Computed values

Task: estimate the r2SCAN result for the Cl–La complex (Cl_{O}–La_{Al}) in corundum (Al₂O₃) (remark: Cl_O–La_Al(-1) is lower with its parts further apart; the host may rearrange around Cl_O–La_Al(-1)).
Answer: metastable transition level above valence band (0/-1) 7.07 eV

Task: estimate the r2SCAN result for the vacancy–H complex (V_{O}–Hᵢ) in rhombohedral LaAlO₃ (remark: the atom fills the vacancy).
Answer: metastable transition level above valence band (+2/+1) -0.74 eV